compound	symmetry	functional	remark	mixing energy relative to Ga₄PAs₃ and Al₄PAs₃ in the Amm2 structure [meV atom⁻¹]
AlGa7P2As6	Cm	DFT (PBE)	doubtful: it includes the strain energy of another functional's geometry	0.544
Ga₂Al₂PAs₃	#38	GFN1-xTB (tight binding)	-	-34.82